First-principles data

Formula & Space group & Theory & Reflectance (450 nm) [%] & Reflectance (550 nm) [%] & Reflectance (633 nm) [%] & Reflectance (650 nm) [%] \\
\hline
NiPtP & Pmn21 & r2SCAN & 49 & 48 & 51 & 51 \\
monoclinic Ga₂PdRh & C2/m & r2SCAN & 46 & 51 & 52 & 53 \\
Sc3Zn11 & Immm & r2SCAN & 48 & 53 & 58 & 59 \\
orthorhombic Ge₂PtTb & Immm & r2SCAN & 47 & 47 & 50 & 50 \\
trigonal Ag₂CaGa₂Mg & P3̄m1 & r2SCAN & 57 & 50 & 65 & 68 \\
monoclinic Al₁₁IrSr & C2/m & r2SCAN & 71 & 72 & 72 & 73 \\
monoclinic Hf₄PS₅ & C2/m & r2SCAN & 32 & 35 & 39 & 39 \\
orthorhombic B₄MgNi & Pbam & r2SCAN & 41 & 40 & 40 & 39 \\
cubic MnNb & Pm3̄m & r2SCAN & 62 & 64 & 64 & 63 \\
hexagonal AsNi₂S₂ & P6₃/mmc & r²SCAN+rVV10 & 60 & 49 & 52 & 53 \\
tetragonal CaGa & I4/mmm & r2SCAN & 55 & 61 & 63 & 64 \\
rhombohedral CrHf₂V₃ & R3̄m & r2SCAN & 56 & 62 & 64 & 63 \\
Nb6VSn & Cmmm & r2SCAN & 54 & 57 & 61 & 61 \\
tetragonal In₂LaSr & P4/mmm & r2SCAN & 58 & 66 & 62 & 61 \\
rhombohedral Mg₈NaSr₃ & R3m & r2SCAN & 64 & 78 & 80 & 80 \\
trigonal In₆Mg₁₀Zn & P3̄1m & r2SCAN & 82 & 82 & 83 & 83 \\
hexagonal AlC₂PTi₄ & P6̄m2 & r2SCAN & 47 & 46 & 47 & 48 \\
Ti2TaMo & Immm & r2SCAN & 49 & 52 & 58 & 59 \\
trigonal As₂C₂Ti₃V & P3m1 & r2SCAN & 42 & 46 & 52 & 52 \\
orthorhombic Al₅Pt₃Sr₂ & Ibam & r2SCAN & 46 & 54 & 60 & 61 \\
orthorhombic NiSi₃Sr₂ & Pmm2 & r2SCAN & 42 & 36 & 40 & 42 \\
BaHg4F12 & Im-3m & r2SCAN & 1 & 1 & 11 & 13 \\
cubic CrFe₂Mn & F4̄3m & r2SCAN & 57 & 54 & 62 & 62 \\
La2ScAu3Ga4 & P-4m2 & r2SCAN & 53 & 53 & 55 & 55 \\
tetragonal Ba₂Pt₃Sn₄Zn & P4̄m2 & r2SCAN & 44 & 60 & 62 & 62 \\
monoclinic As₃Sb₂TeY₆ & C2/m & r²SCAN+rVV10 & 35 & 35 & 36 & 36 \\
orthorhombic CuZn₅ & Amm2 & r2SCAN & 75 & 69 & 67 & 66 \\
tetragonal ordered Mg₀.₅Zn₀.₅In & P4/mmm & r2SCAN & 88 & 89 & 89 & 89 \\
rhombohedral CaScZn₁₇ & R3m & r2SCAN & 68 & 62 & 58 & 59 \\
monoclinic Ca₂MgZn₂ & C2/c & r2SCAN & 73 & 80 & 81 & 81 \\
CaMg2Ga & Cmcm & r2SCAN & 71 & 70 & 68 & 68 \\
NbSb2 & C2/m & r2SCAN & 52 & 49 & 49 & 49 \\